Calculated properties

Formula, Space group, Case, measured, Functional, Remark, Result
In4P2AsSb, Cm, -, -, GGA-PBEsol, -, lowest zone-centre optic mode frequency (negative when imaginary) 35.53 1/cm
In4N3BrCl2, Cm, -, -, LDA, doubtful: it includes the strain energy of another functional's geometry, formation energy per atom -0.30 eV/atom
Mg4ZnO5(100) surface, C2/m, 17.2 Å thick film, -, GGA-PBEsol, -, electron affinity 4.03 eV
TaWS4, Cm, -, -, vdW-DF-cx, doubtful: it includes the strain energy of another functional's geometry, formation energy per atom -1.15 eV/atom
Cu2ScGaO4, P-3m1, "substitutional Hg on the Sc site, on 1 of 4 sublattice sites", -, GGA-PBE, -, energy of substitution 9.35 eV
TaN, P-62m, -, TaN (phase not stated): formation enthalpy = -243.3 kJ/mol (298 K), r2SCAN+SOC, -, formation energy per atom -1.35 eV/atom
AuScSSe, P3m1, "two-dimensional crystal, thickness of 3 layers", -, PBE+D3(BJ), -, calculated energy gap 0.00 eV
zinc silicon nitride (ZnSiN2), R3m, "(11-20) facet, 7.6 Å thick film", -, HSE06@PBE, -, electron affinity 3.82 eV
TaNbO5, Pm, "neutral Ta vacancy defect, 28-atom host supercell", -, GGA-PBE, -, mean radial shift ⟨Δr⟩ of the defect's first neighbours (negative if inward) 0.133 Å; maximum host-atom displacement 0.589 Å
HfTiGe2Si2, F222, "(110) surface, 4.4 Å film", -, GGA-PBE, -, electronic density of states near the Fermi level (within about 0.2 eV) 0.606 states/eV per atom
Mg2Zn(101) surface, I4/mmm, 6.2 Å thick film, -, GGA-PBE, -, average nearest-neighbor distance 2.830 Å; geometric slab thickness excluding atomic radii 5.066 Å; minimum interatomic distance 2.823 Å
LiFeP(100) surface, P4/nmm, 5.5 Å thick film, -, GGA-PBE, doubtful, surface energy per unit area 1.64 J/m2
Zr10AlGaSn6, P-31m, -, -, WC, -, electronic density of states near the Fermi level (within about 0.4 eV) 0.625 states/eV per atom
MgSnBi2, R3m, "neutral interstitial Cu, 28-atom host supercell", -, GGA-PBE, -, maximum host-atom displacement 0.142 Å
InAlO3, R3c, "substitutional Ge on the In site, on 1 of 8 sublattice sites", -, GGA-PBEsol, -, unit cell dimension a 5.140 Å; lattice constant c 13.34 Å; mean dopant–neighbour distance over the 6 closest atoms 2.080 Å; per-atom volume change ΔV/V_0 -0.364 %
ScGaBiAlO6, R3, -, -, r²SCAN, -, volume 10.9 Å3/atom